Simulation summary

PBE gives the (010) surface of orthorhombic ZnSiN2 (Pna21) (15.8 Å film) a surface energy σ of 1.91 J m⁻².

PET-OMat-S+D3(BJ) (machine-learned potential) predicts that the (100) surface of GaPO4 (I-4) (10.0 Å film) has a surface energy σ of 0.97 J m⁻².

rigid-ion Morse (force field) predicts that the (100) surface of BaSrTiSnO6 (I-4) (5.7 Å film) (remark: doubtful) has a surface energy σ of 1.47 J m⁻².

MACE-MPA-0+D3(BJ) (machine-learned potential) predicts that the (100) facet of copper indium aluminum oxide (Cu3In2AlO6) (C2/m) (slab thickness = 21.4 Å) has a surface energy σ of 1.92 J m⁻².

PBE predicts that B2 CoAl(110) surface (slab thickness = 10.0 Å) (remark: doubtful: it includes the strain energy of another functional's geometry) has a surface energy σ of 2.13 J m⁻².

SevenNet-l3i5 (machine-learned potential) gives the (110) facet of lithium calcium silicide (Li2CaSi) (P4/mmm) (slab thickness = 5.0 Å) a surface energy σ of 0.34 J m⁻².

MACE-MPA-0 (machine-learned potential) gives the (11-20) surface of FeNiSe2 (P-3m1) (5.4 Å film) a surface energy σ of 0.43 J m⁻².

WC gives the (100) surface of In4GaSb5 (Imm2) (4.6 Å film) (remark: doubtful: it includes the strain energy of another functional's geometry) a surface energy σ of 0.41 J m⁻².